DFT results

When the recoil ejection of MgF from the surface of initially bare MgO(100) surface with O replaced by 2 F (5.7 per nm²) (kick along the outward surface normal applied to MgF as a unit, bridging ligands included, 1 Mg-O, 3 Mg-F and 2 F-Mg surface bonds, Mg 0.16 Å beneath the topmost atom, 1.41 nm² supercell, T = 0 K) is calculated with r²SCAN, the mean partial charge from Bader analysis on the fluorine attached to it before momentum transfer is -0.87 e, the mean partial charge from Bader analysis on the magnesium attached to it before momentum transfer is 1.68 e and the mean partial charge from Bader analysis on the oxygen attached to it before momentum transfer is -1.65 e.